Simulation summary

Within DFT-r2SCAN, NaAc2OsO6 in P21/c is found to have a net magnetization of 0.00 μB per atom.
BaBi₂US₆ in R3̄ was studied in r²SCAN+rVV10, where its net magnetization equals 0.20 μB per atom.